DFT results

r²SCAN+rVV10 predicts that the reaction Si-N + NH3 → Si-NH2 + H-N of one molecule with one Si-N bond in hydrogenated amorphous silicon carbonitride (SiCN:H) with 39% H (modelled as Si36N22C28H54) (at one 1.72 Å bond picked as typical, with the attacked Si bonded to 2 N and 2 C, and the leaving N to 3 Si at angles of 113° and 121° to the bond, with the molecule beside it, before it reacts) (remark: the glass is a bond-switching model) has a distance from the attacked Si to the leaving N of 1.73 Å, a distance from the attacked Si to the molecule's N of 4.88 Å, a distance from the molecule's N to the transferred H of 1.02 Å and a distance from the leaving N to the transferred H of 4.29 Å.